PBE+D3(BJ) gives ordered In₀.₃₇₅Ga₀.₆₂₅Se (space group Cm) an effective mass of electrons of 0.09 mₑ.

MACE-MPA-0 (machine-learned potential) gives the (11-20) surface of Y2Ni2BiSb (space group R3m) (4.5 Å film) a surface energy of 1.06 J m⁻².

GGA-PBE predicts that the (100) surface of RbLiS (space group P4/nmm) (13.1 Å thick film) has a VBM depth below vacuum of 3.82 eV.

r²SCAN gives gold at the magnesium position (4-fold site) in Mg₂Sn₃O₈ (space group P6₃mc) (1 out of 4) a M_tot per cell of 0.999 μB and a highest spin moment of any atom of 0.479 μB.

GGA-PBEsol gives the (100) surface of Fe2CoNi (space group Pmma) (5.3 Å film) a net spin moment of 2.00 μB per atom.

r²SCAN predicts that potassium fluorogermanate (space group P3̄) has an a-axis lattice constant of 5.609 Å and a length of lattice vector c of 4.592 Å.

DFT-LDA gives the (112̄0) surface of L11 PtPd (9.6 Å thick film) an E_vac − E_F of 5.37 eV.

DFT-LDA gives GeSb₂Se₄ (space group R3m) an elastic constant C44 of 40.54 GPa and a Poisson's ratio (Voigt–Reuss–Hill average) of 0.232.

HSE gives bismuth at the tin position in K₂SnAs₂ (space group C2/c) (1 out of 6) a calculated energy separation between the highest filled and lowest empty states of 0.605 eV, a M_tot per cell of 1 μB and a highest spin moment of any atom of 0.102 μB.

HSE predicts that YSc2N3 (space group Immm) has a calculated smallest direct gap of 1.613 eV.

GGA-PBEsol predicts that the (100) surface of HfMoN2 (space group Pnnm) (10.1 Å film) has a calculated band gap of 0.00 eV.

GLLB-SC predicts that ordered Sn₀.₅Ge₀.₅S₀.₅Se₀.₅ (space group Pm) (remark: doubtful) has an effective mass of electrons of 0.47 mₑ.

PET-OMAD-S (machine-learned potential) predicts that Y6GaBCPb (space group P4mm) has a K_0 of 71 GPa.

GGA-PBE gives ordered CrTa₀.₅Nb₀.₅O₄ (space group Imm2) (remark: doubtful) an effective mass of electrons of 1.02 mₑ.

GGA-PBEsol gives SnSiO4 (space group I41md) (remark: doubtful) an elastic constant C44 of 96.51 GPa.

GGA-PBE predicts that CoCu (space group P6̄m2) has a density of states N(E) averaged over approximately E_F ± 0.2 eV of 0.966 states/eV per atom, an average band velocity magnitude at E_F of 3.278 10⁵ m/s, a spin polarization around the Fermi energy of -65.18 % and a highest spin moment of any atom of 1.698 μB.

GGA-PBE gives the (100) surface of ordered Si₀.₅Ge₀.₅ (space group Pmna) (slab thickness 7.9 Å, H-passivated) a distance between the slab's top and bottom atomic planes, not counting H of 5.969 Å and a minimum pair distance r_min (H atoms omitted) of 2.358 Å.

GGA-PBEsol gives GePb3C3Sn (space group Cm) an E_form of 1.11 eV/atom.

r²SCAN gives a nanosheet of ordered GeSe₀.₅S₀.₅ a conduction band minimum below the vacuum level of 3.29 eV.

PET-MAD-S 1.6 (machine-learned potential) gives a neutral gallium-on-aluminum antisite defect (next to 2 As and 2 Sb) in ordered Ga₀.₆Al₀.₄As₀.₂Sb₀.₈ (space group Imm2) (50-atom cell, μ_i = μ_i(pure element)) a formation enthalpy of 0.18 eV.

GGA-PBEsol gives the (010) surface of ordered CdS₀.₂₅Se₀.₂₅Te₀.₅ (space group Cm) (8.8 Å thick film) a conduction band minimum below the vacuum level of 4.14 eV.

GGA-PBEsol gives Zn₂Cd₄Se₃Te₃ (space group Cm) a K_0 of 49 GPa.

GGA-PBEsol predicts that cadmium at the palladium position (next to 2 Pd, 2 Pt and 6 Si) in IrPtPd₂Si₄ (space group Pm) (dopant: Cd, 12.5%) has a density of states N(E) averaged over approximately E_F ± 0.4 eV of 0.243 states/eV per atom.

r²SCAN predicts that boron at the carbon position (site 2 of 6) in NbW₂Mo₃C₆ (space group P3m1) (dopant: B, 16.7%) has an a-axis lattice constant of 2.926 Å, a length of lattice vector c of 17.47 Å, a doped-site bond distance d_avg, averaged over the 6 nearest neighbours of 2.361 Å and a change in average atomic volume of 1.887 %.

GGA-PBEsol predicts that Cu substituting for Ru in CoRu (space group P4/mmm) (1 in 16) has a substitution energy of 0.14 eV.

GGA-PBEsol predicts that B3 beryllium telluride has an a-axis lattice constant of 5.607 Å, a density of 5.147 g/cm3, an average nearest-neighbour interatomic distance of 2.428 Å and an average distance d_avg from Te to the 4 nearest atoms of 2.428 Å. Experiment gives it a = 5.626 Å (sphalerite, 298 K) and a density of 5.09 g/cm³ (zincblende, calculated (X-ray) density).

GGA-PBE predicts that the (11-20) surface of PtNiAl3 (space group P3m1) (6.2 Å film) has a density of states N(E) averaged over approximately E_F ± 0.2 eV of 0.399 states/eV per atom.

GGA-PBEsol predicts that Zr substituting for Ti (next to 1 C and 5 N) in Hf3Ti3C2N4 (space group Cm) (1 in 9) has a substitution energy of -0.05 eV.

Stillinger-Weber (force field) gives the (110) surface of zinc-blende ZnSe (space group F-43m) (8.0 Å film) a surface energy of 0.95 J m⁻². In the lab, the (110) surface of ZnSe (F-43m) shows a surface energy of 0.6 J/m² ((110) face, fracture energy, fracture experiments).

GGA-PBEsol predicts that a neutral hafnium vacancy in ordered Hf₀.₅Zr₀.₅O₂ (space group P4̄m2) (24-atom cell, μ_i = μ_i(pure element)) has a formation enthalpy of 16.62 eV.

HSE predicts that Pb₄SnTe₅ (space group R3̄m) has a calculated smallest direct gap of 0.985 eV. In the lab, Pb0.8Sn0.2Te (alloy, Fm-3m) shows a band gap of 0.21 eV (300 K, p-type, near-surface region, from extrapolation of capacitance curve, electrolyte capacitance-voltage).

HSE03 gives a nanosheet of Sb₂Se₂Te (space group R3m) (1 monolayer) a calculated smallest direct gap of 1.171 eV.